compound; space group; system; method; result
rhombohedral CdSnP2 (11-20); R3m; 6.2 Å film; PBEsol; "mean nearest-neighbor separation 2.479 angstrom; slab thickness between the outermost nuclei 4.820 angstrom; min. internuclear distance 2.417 angstrom"
PbSnSe2; P4/nmm; (100) surface, 4.3 Å film; PBE; "mean nearest-neighbor separation 2.818 angstrom; slab thickness between the outermost nuclei 2.021 angstrom; min. internuclear distance 2.792 angstrom"
orthorhombic TiMoSi2 (100); Pmn21; 5.9 Å film; PBE; "mean nearest-neighbor separation 2.457 angstrom; slab thickness between the outermost nuclei 4.155 angstrom; min. internuclear distance 2.417 angstrom"
monoclinic Hf3TiS8; P2/m; nanosheet, 1 layer; PBE+D3(BJ); "mean nearest-neighbor separation 2.496 angstrom; vertical distance between the top and bottom atoms 2.975 angstrom; a-axis length 3.570 angstrom; lattice constant b 12.33 angstrom"